Formula & Case & Functional & Result \\
\hline
gaseous SiCl(OH)3 & - & PBE0-D3(BJ) & R(Si-Cl), central atom-ligand 2.059 Å; R(Si-O), central atom-ligand 1.620 Å; central Si atomic charge from intrinsic atomic orbitals 1.70 e; Q$_{Bader}$ of the central Si 3.21 e \\
gas-phase reaction between SiHCl$_3$ and SiCl$_2$ yielding the insertion product SiHCl$_2$SiCl$_3$ & - & ωB97X-D3(BJ) & reacting Si-Cl bond length in reactant 1 2.03 Å; Mayer bond order (MBO) of the reactive Si–Cl bond in the first reactant 1.22; atomic charge of Si in the first reactant from Hirshfeld population analysis 0.35 e \\
product complex for the gas-phase silylation reaction InCl$_3$ + Si$_2$H$_6$ → In(SiH$_3$)Cl$_2$ + SiH$_3$Cl & calculated as a singlet & ωB97X-D3(BJ) & Si–Cl distance (bond formed in the reaction) 2.11 Å; bond order (Mayer) of the Si–Cl bond formed on going from reactants to products 0.94 \\
the transition state of the gas-phase ligand exchange WO2Cl2 + SiH3N(CH3)2 → WO2(N(CH3)2)Cl + SiH3Cl & singlet path & ωB97X-D3(BJ) & Si-Cl distance (forming bond) 2.14 Å; Mayer bond order of the forming Si-Cl bond 0.89 \\
gas-phase ligand-exchange reaction SiHCl$_3$ + SiH$_2$Cl$_2$ → SiCl$_4$ + SiH$_3$Cl & - & ωB97X-D3(BJ) & r_Si–Cl (new bond in product 1) 2.02 Å; Mayer bond order of the new Si-Cl bond in the first product 1.25; partial atomic charge (Hirshfeld) on Si in product 1 0.34 e; distance between the newly bonded Si and H atoms in the second product 1.48 Å; Mayer's bond order for the new silicon-hydrogen bond in the second-listed product 0.95; q$_{Hirshfeld}$(Si) in product 2 0.34 e \\
the gas-phase reaction SiCl3(CH2CH2CH3) + Si(O)(OSiH3)2 → SiCl(OSiH3)2(OSiCl2(CH2CH2CH3)) & second reactant: a molecular model of a silanone, which is an Si=O; surface modeled: silica & ωB97X-D3(BJ) & silicon–chlorine distance across the broken bond in the product 3.72 Å; BO_Mayer(Si–Cl) of the broken bond in the product 0.00; distance between the newly bonded Si and O atoms in the product 1.62 Å; Mayer bond order (MBO) of the newly formed Si–O bond in the product 1.15; distance between the newly bonded Si and Cl atoms in the product 2.05 Å; Mayer bond order (MBO) of the newly formed Si–Cl bond in the product 1.14 \\
pre-reaction adduct for gas-phase formation of W(CH$_3$O)Cl$_4$ and SiCl(OSiH$_3$)$_3$ from WCl$_5$ and Si(OCH$_3$)(OSiH$_3$)$_3$ & doublet; second reactant: a molecular model of a methoxy group; surface modeled: silica & ωB97X-D3(BJ) & Si–Cl distance (bond formed in the reaction) 3.32 Å; bond order (Mayer) of the Si–Cl bond formed on going from reactants to products 0.06 \\
saddle point for the gas-phase WOCl$_4$ + SiH$_2$Cl$_2$ → W(SiH$_2$ClO)Cl$_5$ addition & singlet PES & ωB97X-D3(BJ) & interatomic distance R(Si-Cl) of the cleaving bond 2.39 Å; Mayer bond order of the scissile silicon–chlorine bond 0.59; W-Cl distance (forming bond) 2.48 Å; Mayer bond order of the forming W-Cl bond 0.61; Si-O distance (forming bond) 1.83 Å; Mayer bond order of the forming Si-O bond 0.66 \\
first transition state in the aqueous cleavage of the Si-Cl bond of Si(OSiH3)3-Cl (a cluster model of SiO2 with leftover Cl) by F⁻ & 3 further explicit waters, etchant at 1 mol/L, associative path; at this point: Si-F forms & B3LYP-D4/C-PCM & Si–Cl distance to the leaving group 2.134 Å; imaginary frequency (absolute value) 111 cm⁻¹; Si-F distance (forming bond) 2.339 Å; angle between the forming bond and the leaving-group bond 177 degrees \\
gaseous SiCl(NH3) & name: amminechlorosilicon & ωB97X-D3(BJ) & R_Si–Cl 2.149 Å; R_Si–N 2.064 Å; Cl–Si–N interatomic angle 88 degrees \\
transition structure for gas-phase silyl-group transfer between SnCl$_4$ and Si$_2$H$_6$ to form Sn(SiH$_3$)Cl$_3$ and SiH$_3$Cl & singlet PES & ωB97X-D3(BJ) & Si-Cl distance (forming bond) 2.46 Å; Mayer bond order of the forming Si-Cl bond 0.53 \\
gaseous SiClBr⁻ & doublet, anion of: bromochlorosilylene & ωB97X-D3(BJ) & R_Si–Cl 2.200 Å; R_Si–Br 2.389 Å; Br–Si–Cl interatomic angle 98 degrees \\